rev-vdW-DF2 predicts that Al_Se in free-standing monolayer InSe (remark: the same atoms are lower as another defect; such values missed their lab check) has a (0/1+) CTL above the VBM of 0.39 eV, a (0/1+) CTL below the CBM of 1.07 eV and a vacuum-referenced (+1/0) charge transition level of -5.77 eV.
DD-RSH-CAM predicts that interstitial Cr in Si2CN4 (Aea2) (remark: a lower state may be missing; less sure for a partly filled d or f shell; the carriers may be the host's own; a charge may not be stable; this method missed its lab check) has a (4-/2-) CTL above the VBM of 6.75 eV and a (4-/2-) CTL below the CBM of 0.71 eV.
HSE predicts that Ba on Zn's site in zinc-blende ZnS (F-43m) (remark: a charge may not be stable; the host's gap may be too narrow) has a (1+/2+) CTL above the VBM of 0.20 eV, a (1+/2+) CTL below the CBM of 3.18 eV, a (0/1+) CTL above the VBM of 0.22 eV and a (0/1+) CTL below the CBM of 3.16 eV.
r²SCAN gives Si-site B neighboring N-site C in beta-trisilicon tetranitride (P63/m, no. 176) (3-fold Si-coordinated N site, mean distance 1.73 Å, total magnetic moment 1 μB for q = +1 and 0 μB for q = 0) (remark: this method missed its lab check) a (0/1+) CTL above the VBM of 0.59 eV and a (0/1+) CTL below the CBM of 4.40 eV.
HSE gives Se-site F in Ge4SeS3 (P-1, no. 2) (ordered alloy) (remark: this method missed its lab check) a (1-/1+) CTL above the VBM of 1.06 eV and a (1-/1+) CTL below the CBM of 0.58 eV.
HSE gives Y-site Bi in C-type yttrium(III) oxide (lowest-energy configuration for each charge state) (remark: its two charges lie on unlike sites or axes; not checked against measurements) a (2-/0) CTL above the VBM of 4.65 eV, a pressure coefficient of the (0/-2) transition level relative to the valence band maximum of 36 meV/GPa and a d[E_C − ε(0/-2)]/dP of -8 meV/GPa.
r²SCAN predicts that Ir on Ga's site in zinc-blende GaAs (F-43m) (net spin 0 μB at charge +2 and 1 μB at charge +1) (remark: this method missed its lab check) has a (1+/2+) CTL above the VBM of 0.03 eV and a (1+/2+) CTL below the CBM of 0.93 eV.
HSE predicts that gallium adatom on a free-standing trigonal-prismatic (2H) WS2 monolayer (remark: a shallow level, mostly set by the cell's size; depends on the cell's size; such values missed their lab check) has a (0/1+) CTL above the VBM of 1.86 eV, a (0/1+) CTL below the CBM of 0.51 eV and a vacuum-referenced (+1/0) charge transition level of -4.26 eV.
r²SCAN gives interstitial P in zinc-blende InP (F-43m) (net spin 1 μB at charge 0 and 0 μB at charge -1) (remark: one charge would lose its carrier to a band; this method missed its lab check) a (1-/0) CTL above the VBM of 1.06 eV and a (1-/0) CTL below the CBM of -0.03 eV.
HSE predicts that Al-site Hf neighboring Al-site Mg in θ-aluminium oxide (lowest-energy configuration for each charge state) (remark: not checked against measurements) has a (0/1+) CTL above the VBM of 0.16 eV, a pressure coefficient of the (+1/0) transition level relative to the valence band maximum of -8 meV/GPa and a d[E_C − ε(+1/0)]/dP of 53 meV/GPa.
HSE06 + a hydrogenic model with r2SCAN's band mass predicts that interstitial Na in rock-salt PbSe (Fm-3m) (remark: a lower state may be missing; spin-orbit coupling matters here, and is left out; this method missed its lab check) has a (0/1+) CTL above the VBM of 0.72 eV and a (0/1+) CTL below the CBM of 0.00 eV.
DD-PBE0 on r2SCAN geometries gives an extra Mo atom in amorphous SrTiO3 (mean over cells' lowest sites) (remark: not checked against measurements; a learned potential made the glass) a (5+/6+) CTL above the VBM of 2.03 eV, a (4+/5+) CTL above the VBM of 2.70 eV and a (3+/4+) CTL above the VBM of 3.31 eV.
DD-r2SCAN predicts that Zn-site Sc in zinc telluride (overall spin moment 0 μB when the defect charge is +1, 1 μB when it is 0) has a (0/1+) CTL above the VBM of 1.78 eV and a (0/1+) CTL below the CBM of 0.71 eV.
HISS gives Ga-site Si neighboring an In-site vacancy in indium gallium zinc oxide (P2/m, no. 10) (cations ordered, In site, first shell of 6 O with mean distance 2.19 Å, m_tot = 1 μB at q = -1 and 0 μB at q = -2) (remark: this method missed its lab check) a (2-/1-) CTL above the VBM of 1.83 eV and a (2-/1-) CTL below the CBM of 2.22 eV.
G0W0@r2SCAN + r2SCAN+rVV10 relaxation energies predicts that Mg-site Ru in magnesium zinc selenide MgZnSe2 (P-4m2, no. 115) (ordered alloy) (remark: less sure for a partly filled d or f shell; the host's gap may be too narrow; not converged with the cell's size; not checked against measurements) has a (1+/2+) CTL above the VBM of 1.00 eV.
HSE gives Bi-site Ga in BiSbTe3 (P2/m, no. 10) (ordered alloy) (remark: an unsure finite-size correction; spin-orbit coupling matters here, and is left out; a charge may not be stable; a lower state may be missing; this method missed its lab check) a (2-/0) CTL above the VBM of 0.44 eV and a (2-/0) CTL below the CBM of 0.19 eV.